Crystal  Symmetry  Theory  Result
Ba3Sc2Bi4  C2/m  r2SCAN+SOC  spin-orbit-induced spin splitting in the valence band 0.00 meV; linear-in-k valence-band spin-splitting parameter 0.00 eV Å; spin-orbit-induced spin splitting in the conduction band 0.00 meV; coefficient α of the linear-in-k spin splitting in the conduction band 0.00 eV Å
RhBr2Cl  Fddd  r2SCAN+SOC  spin-orbit-induced spin splitting in the valence band 0.00 meV; linear-in-k valence-band spin-splitting parameter 0.00 eV Å; spin-orbit-induced spin splitting in the conduction band 0.00 meV; coefficient α of the linear-in-k spin splitting in the conduction band 0.00 eV Å
Ge2Ta2O8(SO4)  Cc  r2SCAN+SOC  spin-orbit-induced spin splitting in the valence band 0.00 meV; spin-orbit-induced spin splitting in the conduction band 100 meV
RaMg2OsH8  P42/mmc  r2SCAN+SOC  spin-orbit-induced spin splitting in the valence band 0.00 meV; linear-in-k valence-band spin-splitting parameter 0.00 eV Å; spin-orbit-induced spin splitting in the conduction band 0.00 meV; coefficient α of the linear-in-k spin splitting in the conduction band 0.00 eV Å
LiReO2F4  P-421m  r2SCAN+SOC  spin-orbit-induced spin splitting in the valence band 0.00 meV; spin-orbit-induced spin splitting in the conduction band 45 meV
K3TlS3  C2/m  r2SCAN+SOC  spin-orbit-induced spin splitting in the valence band 0.00 meV; linear-in-k valence-band spin-splitting parameter 0.00 eV Å; spin-orbit-induced spin splitting in the conduction band 0.00 meV; coefficient α of the linear-in-k spin splitting in the conduction band 0.00 eV Å
Cs2Rb2HgSb2  R-3m  r2SCAN+SOC  spin-orbit-induced spin splitting in the valence band 0.00 meV; linear-in-k valence-band spin-splitting parameter 0.00 eV Å; spin-orbit-induced spin splitting in the conduction band 0.00 meV; coefficient α of the linear-in-k spin splitting in the conduction band 0.00 eV Å
Rb5AgP2  P63/mmc  r2SCAN+SOC  spin-orbit-induced spin splitting in the valence band 0.00 meV; linear-in-k valence-band spin-splitting parameter 0.00 eV Å; spin-orbit-induced spin splitting in the conduction band 0.00 meV; coefficient α of the linear-in-k spin splitting in the conduction band 0.00 eV Å
CsRb2Br3  P-3m1  r2SCAN+SOC  spin-orbit-induced spin splitting in the valence band 0.00 meV; linear-in-k valence-band spin-splitting parameter 0.00 eV Å; spin-orbit-induced spin splitting in the conduction band 0.00 meV; coefficient α of the linear-in-k spin splitting in the conduction band 0.00 eV Å
Ba2GeO4  Pna21  r2SCAN+SOC  spin-orbit-induced spin splitting in the valence band 6 meV; spin-orbit-induced spin splitting in the conduction band 0.00 meV
SrCa2AsCl3  P4/mmm  r2SCAN+SOC  spin-orbit-induced spin splitting in the valence band 0.00 meV; linear-in-k valence-band spin-splitting parameter 0.00 eV Å; spin-orbit-induced spin splitting in the conduction band 0.00 meV; coefficient α of the linear-in-k spin splitting in the conduction band 0.00 eV Å
C10H9N3O2  P-1  r2SCAN+SOC  spin-orbit-induced spin splitting in the valence band 0.00 meV; linear-in-k valence-band spin-splitting parameter 0.00 eV Å; spin-orbit-induced spin splitting in the conduction band 0.00 meV; coefficient α of the linear-in-k spin splitting in the conduction band 0.00 eV Å
Cs3KZn2H8  P-3m1  r2SCAN+SOC  spin-orbit-induced spin splitting in the valence band 0.00 meV; linear-in-k valence-band spin-splitting parameter 0.00 eV Å; spin-orbit-induced spin splitting in the conduction band 0.00 meV; coefficient α of the linear-in-k spin splitting in the conduction band 0.00 eV Å
AlSiCN  P3m1  r2SCAN+SOC  spin-orbit-induced spin splitting in the valence band 0.00 meV; spin-orbit-induced spin splitting in the conduction band 0.00 meV
C22H27Cl2NPb  C2  r2SCAN+SOC  spin-orbit-induced spin splitting in the valence band 46 meV; linear-in-k valence-band spin-splitting parameter 0.18 eV Å; spin-orbit-induced spin splitting in the conduction band 11 meV; coefficient α of the linear-in-k spin splitting in the conduction band 0.13 eV Å
RbKCeBr6  P-31c  r2SCAN+SOC  spin-orbit-induced spin splitting in the valence band 0.00 meV; linear-in-k valence-band spin-splitting parameter 0.00 eV Å; spin-orbit-induced spin splitting in the conduction band 0.00 meV; coefficient α of the linear-in-k spin splitting in the conduction band 0.00 eV Å
Rb2Zr3OF12  R-3m  r2SCAN+SOC  spin-orbit-induced spin splitting in the valence band 0.00 meV; linear-in-k valence-band spin-splitting parameter 0.00 eV Å; spin-orbit-induced spin splitting in the conduction band 0.00 meV; coefficient α of the linear-in-k spin splitting in the conduction band 0.00 eV Å
57R-SiC  R3m  r2SCAN+SOC  spin-orbit-induced spin splitting in the valence band 0.00 meV; spin-orbit-induced spin splitting in the conduction band 0.00 meV
BiRuS  P21/c  r2SCAN+SOC  spin-orbit-induced spin splitting in the valence band 0.00 meV; linear-in-k valence-band spin-splitting parameter 0.00 eV Å; spin-orbit-induced spin splitting in the conduction band 0.00 meV; coefficient α of the linear-in-k spin splitting in the conduction band 0.00 eV Å
BaSCl  Immm  r2SCAN+SOC  spin-orbit-induced spin splitting in the valence band 0.00 meV; linear-in-k valence-band spin-splitting parameter 0.00 eV Å; spin-orbit-induced spin splitting in the conduction band 0.00 meV; coefficient α of the linear-in-k spin splitting in the conduction band 0.00 eV Å
C2H4CdN8O2  P-1  r2SCAN+SOC  spin-orbit-induced spin splitting in the valence band 0.00 meV; linear-in-k valence-band spin-splitting parameter 0.00 eV Å; spin-orbit-induced spin splitting in the conduction band 0.00 meV; coefficient α of the linear-in-k spin splitting in the conduction band 0.00 eV Å
Tl(NO3)3·3H2O  R-3  r2SCAN+SOC  spin-orbit-induced spin splitting in the valence band 0.00 meV; linear-in-k valence-band spin-splitting parameter 0.00 eV Å; spin-orbit-induced spin splitting in the conduction band 0.00 meV; coefficient α of the linear-in-k spin splitting in the conduction band 0.00 eV Å
CsRbAs2P  Fmmm  r2SCAN+SOC  spin-orbit-induced spin splitting in the valence band 0.00 meV; linear-in-k valence-band spin-splitting parameter 0.00 eV Å; spin-orbit-induced spin splitting in the conduction band 0.00 meV; coefficient α of the linear-in-k spin splitting in the conduction band 0.00 eV Å
Na2Rh2TiO6  C2/m  r2SCAN+SOC  spin-orbit-induced spin splitting in the valence band 0.00 meV; linear-in-k valence-band spin-splitting parameter 0.00 eV Å; spin-orbit-induced spin splitting in the conduction band 0.00 meV; coefficient α of the linear-in-k spin splitting in the conduction band 0.00 eV Å